Computed values

Task: estimate the r2SCAN+rVV10 result for Y2SeS2 (space group Immm).
Answer: electron effective mass 0.48 m₀